RbCsAg4P2 in I-4m2 | PET-OMat-S (machine-learned potential) | atomic volume 34 Å3/atom
La₃TlC in Pm3̄m | LAK | atomic volume 30 Å3/atom
TiAg₄Al in Cmmm | MACE-MPA-0 (machine-learned potential) | atomic volume 17 Å3/atom
WPd₂Ag in P4/mmm | PBEsol | atomic volume 15 Å3/atom
Hg₄SnPb₃S₄ in P3m1 | HSE12s (remark: doubtful: it relaxed to a cell whose proportions differ from the given one's by over 8%) | atomic volume 29 Å3/atom
ordered Al₀.₂₅In₀.₇₅Te in Pm3̄m | r2SCAN | atomic volume 29 Å3/atom
Mg₂RuGa₃ in R3̄m, (0001) in-plane biaxial strain of -2% | SevenNet-l3i5 (machine-learned potential) | atomic volume 16 Å3/atom
Y₄RuAg₃ in P4/mmm | PET-OMat-S (machine-learned potential) | atomic volume 23 Å3/atom